compound & space group & theory & ΔH$_{f}$ [eV/atom] \\
\hline
KLiYF5 & P21/c & r2SCAN & -3.81 \\
Ag$_{2}$SbBr$_{5}$ & Cm, no. 8 & r2SCAN+rVV10 & -0.46 \\
ordered Ga$_{0.375}$Al$_{0.625}$ & Fmmm, no. 69 & r2SCAN & 0.08 \\
Au$_{2}$BaGe$_{2}$ & I4/mmm, no. 139 & r2SCAN & -0.49 \\